First-principles data

1. LaMgPd4Sn2 (R-3m): r²SCAN plasma frequency 5.17 eV, rms Fermi velocity 6.34 ×10⁵ m/s, resistivity times mean free path 12.5 ×10⁻¹⁶ Ω m², lowest plasma frequency 3.53 eV, highest plasma frequency 5.82 eV, resistivity times mean free path along best axis 9.94 ×10⁻¹⁶ Ω m²